According to MN12-SX, MnAl₅ (No. 189) ((0001)-plane biaxial strain: +1.5%) has a calculated band gap of 0.00 eV.
According to SevenNet-l3i5 (machine-learned potential), Hf₂Zr₂As (No. 164) has a Voigt–Reuss–Hill shear modulus of 29.91 GPa, a Young's modulus (Voigt–Reuss–Hill average) of 82.08 GPa, an elastic constant C11 of 123.2 GPa, an elastic constant C12 of 78.45 GPa, an elastic constant C13 of 108.7 GPa and an elastic constant C33 of 188.1 GPa.